{"compound": "Ti₆InSb", "space_group": "Pm3̄", "method": "r2SCAN", "imaginary part of the interband dielectric function at 0.5 eV": 46, "imaginary part of the interband dielectric function at 0.75 eV": 43, "imaginary part of the interband dielectric function at 1 eV": 34, "imaginary part of the interband dielectric function at 1.25 eV": 30, "imaginary part of the interband dielectric function at 1.5 eV": 30, "imaginary part of the interband dielectric function at 2 eV": 23}
{"compound": "Ba₂PtAg₂", "space_group": "C2/m", "method": "r2SCAN", "imaginary part of the interband dielectric function at 0.5 eV": 25, "imaginary part of the interband dielectric function at 0.75 eV": 26, "imaginary part of the interband dielectric function at 1 eV": 19, "imaginary part of the interband dielectric function at 1.25 eV": 15, "imaginary part of the interband dielectric function at 1.5 eV": 14, "imaginary part of the interband dielectric function at 2 eV": 12}
{"compound": "Ta₃V₂W₄", "space_group": "P3̄m1", "method": "r2SCAN", "imaginary part of the interband dielectric function at 3 eV": 19, "imaginary part of the interband dielectric function at 5 eV": 24}
{"compound": "YPt3Ga2", "space_group": "P63/mmc", "method": "r2SCAN", "imaginary part of the interband dielectric function at 0.5 eV": 64, "imaginary part of the interband dielectric function at 0.75 eV": 57, "imaginary part of the interband dielectric function at 1 eV": 36, "imaginary part of the interband dielectric function at 1.25 eV": 20, "imaginary part of the interband dielectric function at 1.5 eV": 15, "imaginary part of the interband dielectric function at 2 eV": 8.2}